Simulation summary

CaMgAsI (R-3m, rhombohedral) / r²SCAN+rVV10 / density 3.78 g/cm³ / energy above competing phases 5 meV/atom / cohesive energy 3.53 eV/atom
Ni₉Al₆Si₁₀ (R3m, rhombohedral) / r²SCAN / density 4.93 g/cm³ / energy above competing phases 16 meV/atom / cohesive energy 4.91 eV/atom / states at Fermi level 0.20 per eV per atom